According to r²SCAN, Ho$_{2}$SiO$_{4}$S (#57) (at 300 K) has a phonon frequency below which 50% of the heat is carried for a grain size of 100 nm of 75 cm⁻¹ and a phonon frequency below which 90% of the heat is carried for a grain size of 100 nm of 285 cm⁻¹. According to r²SCAN, PtK$_{3}$HS$_{2}$O$_{6}$Cl$_{2}$ (#36) (remark: has imaginary modes; without LO-TO splitting) has a highest-frequency Γ mode without LO–TO splitting of 1572 cm⁻¹. At the r²SCAN level, Ba$_{3}$Ti$_{3}$O$_{12}$B$_{2}$ (#189) (remark: signs depend on the cell's orientation) shows a second-order NLO tensor element d$_{11}$ of -2.12 pm/V. According to r²SCAN, InLuO$_{3}$ (#62) has a ΔE$_{f}$ of -2.78 eV atom⁻¹.